monoclinic SnGe5Se12 (C2); hybrid DFT (HSE06) (remark: doubtful: it includes the strain energy of another functional's geometry); energy of mixing from GeSe2 and SnSe2 in the Fdd2 structure -1.503 meV/atom